DFT results

r²SCAN+U predicts that hexagonal Ni6FeO7 (P6_3/mmc, No. 194) (remark: not an altermagnet) has a spin polarisation of a current along its best direction of 0.00 %, a largest altermagnetic splitting of 0.00 eV and a mean altermagnetic splitting of 0.000 eV.

DFT-r2SCAN gives BeMnF6 (Cc) a density of 3.32 g/cm³ and a cohesive energy of 4.45 eV/atom.

PBEsol+DMFT at 600 K with a fixed double counting, paramagnetic gives tetragonal NbMoFeRu3ZnSn (P4/nmm, No. 129) (double counting: fixed, bands: pbesol, kelvin: 600) a paramagnet's gap by DMFT of 0.0 eV, a mass enhancement by DMFT of 1.92, an electronic heat capacity coefficient γ by DMFT, per formula unit of 20.9 mJ/(mol K²), a paramagnet's largest lasting local moment along one axis by DMFT of 0.76 μB and a largest instantaneous local moment along one axis by DMFT of 1.81 μB.

r²SCAN+rVV10 predicts that Ru2P2S (Pnma) (remark: the magnetic order is undecided) has a magnetic moment of 0.00 μB per atom.

DFT-PBEsol gives orthorhombic LuCo2Tl (Pmma, No. 51) (remark: the magnetic order is undecided) a magnetic moment of 0.57 μB per atom.

DFT-r2SCAN predicts that orthorhombic Ca2Ag2O3 (Cmme, No. 67) (no spin) has a volume of 16.5 Å³ per atom.

r²SCAN+rVV10 gives zinc-blende palladium monocarbide a formation energy of 1.23 eV per atom.

r²SCAN+rVV10 gives orthorhombic Sn(OH)Br (Pbam, No. 55) a volume of 18.4 Å³ per atom.

DFT-r2SCAN predicts that orthorhombic ScHf3N5 (Cmcm, No. 63) has a magnetic moment of 0.00 μB per atom.

r²SCAN+rVV10 predicts that orthorhombic Na2CdTe2 (Ibam, No. 72) has a shear modulus of 9 GPa and a Young's modulus of 24 GPa.

DFT-r2SCAN gives orthorhombic CoAl2Si (Pnma, No. 62) a density of 4.33 g/cm³, an energy above competing phases of 67 meV/atom, a cohesive energy of 4.43 eV/atom and a states at Fermi level of 0.27 per eV per atom.

DFT-r2SCAN gives Hf2CuSi3 (Cmcm) a volume of 15.6 Å³ per atom.

DFT-r2SCAN predicts that hexagonal YCo(21-30) (P6_3/mmc, No. 194) has a work function of 3.14 eV.

DFT-HSE06 predicts that tetragonal Si3O4N2H2 (I-42d, No. 122) has a calculated band gap of 5.80 eV.

DFT-HSE06 predicts that orthorhombic CuBS2 (Pmc2_1, No. 26) has a bulk modulus in HSE06 of 114 GPa, a shear modulus in HSE06 of 64 GPa and a Young's modulus in HSE06 of 161 GPa.

r²SCAN+U predicts that tetragonal V4O4(PO4)F (P4/n, No. 85) has a shear modulus of 58 GPa and a Young's modulus of 149 GPa.